First-principles data

When GaGe2Si4As (R3m) is calculated with DFT-r2SCAN, the Young's modulus E is 146 GPa.
We ran r²SCAN+U on ilmenite-type CuVO3 (R-3) and found that its Young's modulus E is 103 GPa.
When ordered Sr0.5Ca0.5Ta1.5Nb0.5Si4O14 (P1) is calculated with DFT-r2SCAN, the Young's modulus E is 128 GPa.
We ran DFT-r2SCAN on Ti3Ta4W12Ru4Os4Sn3 (Cmmm) and found that its Young's modulus E is 354 GPa.